trigonal ordered Cd₀.₂₅Zn₀.₇₅S₀.₇₅Se₀.₂₅ [P3m1]
functional: LDA
ΔE_f: -0.78 eV atom⁻¹